## HfN₄Sc₃ (Cmmm)
HSE06 results
calculated band gap: 0.00 eV

## V5Cu (Cmmm)
PET-MAD-S 1.6 (machine-learned potential) results
bulk modulus: 162 GPa

## AsMn₃Pt (P-4m2)
r²SCAN results
average volume per atom: 19.6 Å3/atom

## NbNi6Cd (P4/mmm)
HSE06 results
electronic density of states near the Fermi level (within about 0.2 eV): 0.431 states/eV per atom
G_VRH: 80.96 GPa
aggregate Young's modulus Y (VRH): 212.0 GPa
elastic stiffness c11: 257.8 GPa
elastic stiffness c12: 158.5 GPa
elastic stiffness c13: 144.7 GPa

## Fe₂InY₃ (P4/mmm)
LDA results
remark: doubtful: it includes the strain energy of another functional's geometry
formation energy from the elements: -0.08 eV/atom

## GaNi₆Ta (P-6m2)
PBEsol results
electronic density of states near the Fermi level (within about 0.2 eV): 0.440 states/eV per atom
G_VRH: 86.35 GPa
aggregate Young's modulus Y (VRH): 229.8 GPa
elastic stiffness c11: 364.0 GPa
elastic stiffness c12: 168.5 GPa
elastic stiffness c13: 143.2 GPa

## HfZrSnTe6 (P312)
optB88-vdW results
formation energy from the elements: -0.68 eV/atom

## Hf₃SSe₅ (P3m1)
LDA results
conduction-band effective mass: 0.45 m_0

## Ba₂OP₂Sr₂ (I4/mmm), -1% (001) biaxial strain
HSE06 results
strain perpendicular to the (001) plane: 0.538 %

## BaGeZn (P6₃/mmc), +1.6% (0001) biaxial strain
MACE-MPA-0 (machine-learned potential) results
min. optical phonon freq. at Γ (imag. as negative): 60.64 cm-1

## SrNiSi (P4/nmm)
WC results
electronic density of states near the Fermi level (within about 0.2 eV): 0.615 states/eV per atom

## GaOSc₃ (Pm-3m)
PET-OMat-S (machine-learned potential) results
G_VRH: 61.67 GPa
aggregate Young's modulus Y (VRH): 153.5 GPa
elastic stiffness c11: 188.2 GPa
elastic stiffness c12: 56.10 GPa
elastic stiffness c44: 58.93 GPa
Voigt-Reuss-Hill Poisson ratio ν_VRH: 0.244